optPBE-vdW predicts that La2ScPt4Al3 (P-4m2) has a density of states within about 0.4 eV of the Fermi level of 0.748 states/eV per atom.

r²SCAN predicts that trigonal Co-Ni-Ga compound CoNi2Ga6 (P-3m1, #164) has a density of states within about 0.4 eV of the Fermi level of 0.490 states/eV per atom.

GGA-PBEsol gives cadmium substituting for zinc (next to 2 Au, 6 Mg and 2 Zn) in monoclinic Mg-Au-Zn compound Mg3Au2Zn4 (C2/m, #12) (1 in 16) a density of states within about 0.4 eV of the Fermi level of 0.260 states/eV per atom.

GGA-PBEsol predicts that O substituting for N (next to 6 Ta) in TaNbN2 (P-3m1) (4.17% O) has a density of states within about 0.4 eV of the Fermi level of 0.291 states/eV per atom.

r²SCAN predicts that a neutral native zirconium interstitial in tetragonal scandium zirconium gallium nitride Sc2ZrGaN (P4/mmm, #123) (30-atom cell) has a density of states within about 0.4 eV of the Fermi level of 0.506 states/eV per atom.

vdW-DF2 gives Pd substituting for Cu in NbRh2Cu (P4/mmm) (1 in 8) a density of states within about 0.4 eV of the Fermi level of 0.341 states/eV per atom.

MGGAC predicts that a neutral Pd-on-Cu antisite (site 3 of 3) in PdCu6 (R-3m) (28-atom cell) has a density of states within about 0.4 eV of the Fermi level of 0.293 states/eV per atom.

LDA gives scandium substituting for platinum in 1T-platinum ditelluride (1 in 9) a density of states within about 0.4 eV of the Fermi level of 0.390 states/eV per atom.